GGA-PBEsol predicts that SiWCN (P3m1) (remark: without LO-TO splitting) has a top zone-centre optical mode of 893 cm^-1.
GGA-PBEsol gives ZnLi2GeS2Se2 (C2) (remark: without LO-TO splitting) a top zone-centre optical mode of 402 cm^-1.
PBEsol+D3 predicts that Sr2AgAs (Fm-3m) (remark: without LO-TO splitting) has a top zone-centre optical mode of 129 cm^-1.
GGA-PBEsol predicts that Sc6Bi2SbS3 (C2/m) (+1.6% uniaxial strain along [010]) (remark: without LO-TO splitting) has a top zone-centre optical mode of 315 cm^-1.
GGA-PBEsol gives Zn3AuCd2 (R-3m) (remark: without LO-TO splitting) a top zone-centre optical mode of 270 cm^-1.
PET-OMat-S (machine-learned potential) gives AlNiSb (F-43m) (remark: without LO-TO splitting) a top zone-centre optical mode of 227 cm^-1.
HSE gives Ga2TiZn (P4/mmm) (remark: without LO-TO splitting) a top zone-centre optical mode of 273 cm^-1.
PET-OMat-S (machine-learned potential) gives Pt3Hf2 (I4/mmm) (remark: without LO-TO splitting) a top zone-centre optical mode of 163 cm^-1.
HSE gives stannite InZn2CuS4 (I-42m) (+2.4% axial strain in the [110] direction) (remark: without LO-TO splitting) a top zone-centre optical mode of 332 cm^-1.
r²SCAN gives TaNi5 (P-62m) (-4.5% uniaxial strain along [0001]) (remark: without LO-TO splitting) a top zone-centre optical mode of 342 cm^-1.
r²SCAN predicts that SnIrTe (P21/c) (-4.5% equibiaxial strain in (001), other strain components zero) (remark: without LO-TO splitting) has a top zone-centre optical mode of 258 cm^-1.
SevenNet-0 (machine-learned potential) gives GaAl4CuO8 (R3m) (remark: without LO-TO splitting) a top zone-centre optical mode of 762 cm^-1.
GGA-PBEsol predicts that PbAgTeF (P4/nmm) (at p = 1.5 GPa) (remark: without LO-TO splitting) has a top zone-centre optical mode of 232 cm^-1.
MACE-MPA-0 (machine-learned potential) gives Y2AsN (P4/mmm) (at p = 5 GPa) (remark: without LO-TO splitting) a top zone-centre optical mode of 301 cm^-1.
GGA-PBEsol predicts that MnHg2MgTe4 (P-4m2) (remark: not the ground state; without LO-TO splitting) has a top zone-centre optical mode of 262 cm^-1.
r²SCAN gives Bi2Ti4O11 (C2/m) (-2% biaxial strain in the (001) plane) (remark: without LO-TO splitting) a top zone-centre optical mode of 907 cm^-1.
HISS predicts that NiRhSc2 (P4/mmm) (remark: without LO-TO splitting) has a top zone-centre optical mode of 329 cm^-1.
r²SCAN gives Sr4Cd4SiGe3 (I4mm) (remark: without LO-TO splitting) a top zone-centre optical mode of 214 cm^-1.
r²SCAN predicts that GaRhRuHf (F-43m) (biaxial ε∥ = +4.5%, (001) plane) (remark: without LO-TO splitting) has a top zone-centre optical mode of 220 cm^-1.
r²SCAN predicts that AlGa2ZnCa (I-4m2) (+3% equibiaxial strain in (001), other strain components zero) (remark: without LO-TO splitting) has a top zone-centre optical mode of 263 cm^-1.
GGA-PBEsol predicts that KRb3Sr4Bi4 (I4mm) (+3.6% biaxial strain in the (001) plane) (remark: without LO-TO splitting) has a top zone-centre optical mode of 138 cm^-1.
PET-OMat-S (machine-learned potential) predicts that CuDyP2 (I-4m2) (remark: without LO-TO splitting) has a top zone-centre optical mode of 410 cm^-1.
PET-OMat-S (machine-learned potential) predicts that ordered Cd0.25Zn0.75Se0.5Te0.5 (R3m) (remark: without LO-TO splitting) has a top zone-centre optical mode of 211 cm^-1.
rVV10 gives Ge2SSeTe2 (P3m1) (remark: without LO-TO splitting) a top zone-centre optical mode of 312 cm^-1.